compound & system & functional & surface deformation energy [eV] & distortion energy of the adsorbate, E$_{dist}$,ads [eV] & E$_{int}$ between the deformed adsorbate and surface [eV] & nonlocal vdW term of the adsorption energy [eV] & change in zero-point energy upon adsorption [eV] & highest harmonic vibrational frequency of the adsorbate [cm-1] \\
\hline
adsorption structure of N$_{2}$H$_{4}$ on bare, non-hydroxylated m-HfO$_{2}$(-111) & 0.76 intact molecules per nm² & r²SCAN+rVV10 & 0.51 & 0.13 & -2.73 & -0.30 & 0.12 & 3494 \\